DFT results

According to GGA-PBE, CuGeO2 (P4/nmm) (at 2.5 GPa) has a density of states within about 0.2 eV of the Fermi energy of 0.327 states/eV per atom. According to mBJ, ordered MgS$_{0.5}$Se$_{0.5}$ (#156) (at 2 GPa) has a computed E$_{g}$^dir of 4.352 eV. At the GGA-PBE level, ordered MgS$_{0.25}$Se$_{0.25}$Te$_{0.5}$ (#44) shows an E$_{form}$ of -1.00 eV/atom. According to r²SCAN, In$_{2}$CdSiO$_{6}$ (#187) has a ρ$_{calc}$ of 6.106 g/cc, a nearest-neighbor distance averaged over all atoms of 1.932 Å, an a of 3.457 Å, a c-axis length of 12.24 Å and a ⟨d⟩ from the Si site to its 5 NNs of 1.851 Å.